Calculated properties

According to HSE03, the point defect V_{Ge}^{×} (site 2 of 2) in HfGe2SiO8 [P2] (24-atom host supercell) has a theoretical largest spacing between adjacent energy levels near the Fermi level of 2.252 eV, a theoretical energy separation between the highest filled and lowest empty states of 0.191 eV, a M_tot per cell of 4 μB and a max. atomic spin moment ms of 0.704 μB.
According to rigid-ion Morse (force field), ScAlO3 [R3c] has a bulk modulus B0 of 211 GPa. Measurements on ScAlO3 (orthorhombic perovskite, Pnma) find a bulk modulus of 232 GPa (298 K).